* AcGaGe (112) (space group Imma, no. 74): r²SCAN specific surface energy 0.82 J/m^2
* Ga-doped GeSi (50% Si, [Ga] = 10^19.6 cm⁻³) grown at 720 °C: VASP (PBEsol with hybrid band edges) (remark: in holes, at the solubility limit) log₁₀(doping limit/cm⁻³) 19.92
* Ge$_5$Np$_3$Si$_2$ (space group Cmmm, no. 65): r²SCAN atomic volume 20.1 Å³/atom
* CaN$_7$Si$_4$Y (space group P6$_3$, no. 173): r²SCAN signed distance to the hull of all other phases (positive above) 41 meV/atom